First-principles data

Formula	Symmetry	System	Theory	Surface formation energy [J/m^2]
SrCu2Ga8	I4/mmm	(103) face	r2SCAN	0.90
WMoC2	P-6m2	(20-21) surface	r2SCAN	3.74